## V4In2CN(10-10) (space group P-3m1, trigonal), 7.8 Å slab
GGA-PBEsol results
net magnetization: 0.14 Bohr magnetons per atom

## Ta3TiC3Si(010) (space group Cm, monoclinic), 7.6 Å slab
GGA-PBEsol results
mean nearest-neighbour distance: 2.120 Å
film thickness t from the outermost nuclear positions: 6.243 Å
shortest interatomic distance: 1.982 Å